{"formula": "AlMe2Cl adsorbed on a free monolayer of h-BN", "case": "coverage 0.74 per nm², intact", "xc": "r2SCAN+rVV10", "remark": "not checked against measurements", "adsorption energy referenced to ½ [Me2AlCl]2 [eV]": 0.11}
{"formula": "one Ar atom on free-standing monolayer 1H-WS2 with two S vacancies, one in each face and as close as they can be", "xc": "rev-vdW-DF2 on r2SCAN+rVV10 geometries", "remark": "r2SCAN+rVV10 missed its lab check on the few such cases measured", "Ead at the equilibrium physisorption distance (negative means bound) [eV]": -0.141}
{"formula": "AlMe3 adsorbed on bare Ag(111)", "case": "coverage 0.87 per nm², intact", "xc": "rev-vdW-DF2", "remark": "the same calculation in r2SCAN+rVV10 missed its lab check", "adsorption energy referenced to half a gas-phase Al2Me6 dimer [eV]": -0.19}
{"formula": "AlMe3 adsorbate on Si(100)-(2×1) with every dimer atom carrying one H", "case": "molecular adsorption, coverage 0.85 nm⁻²", "xc": "ωB97M-V//r2SCAN+rVV10", "remark": "not checked against measurements", "adsorption energy referenced to half a gas-phase Al2Me6 dimer [eV]": -0.10}